Formula  Case  Functional  Remark  Stable charge with the Fermi level at the VBM of orthorhombic HfO2 [e]  Stable charge with the Fermi level at the CBM of orthorhombic HfO2 [e]
interstitial H near the interface of orthorhombic HfO2(100) on amorphous Al2O3  3.5 Å into the amorphous Al2O3 from interface 1, bonded to 1 O at charge +1, bonded to 2 Al at charge -1  HISS  one site in one model; shallow levels aren't counted; its depth differs with its charge  1  -1
vacant O site near the interface of orthorhombic-phase HfO2(100) on amorphous SiO2  depth 0.7 Å in o-HfO2 (from interface 1), 2-fold Hf-coordinated site  DFT (r2SCAN)  one site in one model; shallow levels aren't counted; a lower state of another sort isn't counted  2  0.00